Q: What does optB88-vdW give for the (001) surface plane of WIrCo2 (Cmcm, No. 63) (8.3-Å-thick slab) (remark: doubtful: it includes the strain energy of another functional's geometry)?
A: The surface formation energy is 3.0 J/m².

Q: What does mBEEF give for the (11-20) surface plane of ordered Cs0.5Rb0.5YSe2 (P-6m2, No. 187) (6.3-Å-thick slab) (remark: doubtful: it includes the strain energy of another functional's geometry)?
A: The surface formation energy is 0.5 J/m².